Q: What does r2SCAN with HSE06 band edges give for Mg on Cu's site in CuGaOS (P21/c)?
A: The charge-state transition level (0/+) referenced to the VBM is 1.31 eV and the charge-state transition level (0/+) under the CBM is 0.03 eV.

Q: What does r2SCAN+rVV10 with HSE06 band edges give for a Sn-on-Ag antisite defect (Sn_Ag) in tetragonal SnBeAg₂Se₄ (I4̄2m, #121) (in the growth environment that most promotes this defect) (remark: further charges may be stable)?
A: The defect formation energy at the valence band maximum (q = +1) is 1.16 eV.